crystal & space group & case & theory & remark & result \\
\hline
YMnCuAs₂ & I4̄m2 & in the YMnCuP₂ lattice & r2SCAN & doubtful: it relaxed to a cell whose proportions differ from the given one's by over 8% & total magnetic moment per atom 0.70 μB per atom \\
Mo₃Nb & Cmcm & - & PBEsol & - & cell volume per atom 15.8 Å^3/atom \\
C₁₂H₁₄Cl₄N₄O₂Pt & P1̄ & at p = 6 GPa & HSE06+D3(BJ) & - & me* 2.34 m_0 \\
Au₃I₂ClBr₆ & C2/m & - & HSE06 & - & theoretical energy band gap 0.00 eV \\
Mo4Rh8Co3Ir & Cm & - & HSE06 & - & theoretical energy band gap 0.00 eV \\
Hf5ZrC2 & C2 & - & r2SCAN & - & formation energy per atom -0.53 eV/atom \\
CoPt₂Ni₈ & C2/m & biaxially strained by -0.5% in the (010) plane & PBEsol & - & density of states within about 0.4 eV of the Fermi energy 1.378 states/eV per atom; spin polarization ratio near the Fermi energy -57.08 %; largest single-site spin moment (m_max) 1.882 Bohr magnetons; energy difference ΔE with respect to the unstrained lattice 0.478 meV/atom; mean in-plane stress (negative in compression) -1.421 GPa \\
RbLiHgTe2 & I-4m2 & - & r2SCAN & - & cell volume per atom 32.6 Å^3/atom \\